Formula	Symmetry	System	Theory	Result
Si3C5	P-43m	-	MEAM (force field)	mean atomic volume 8.5 Å3/atom
rutile GeO2	-	(100) surface, 17.7 Å film	rigid-ion Morse (force field)	E_surf 2.10 J m⁻²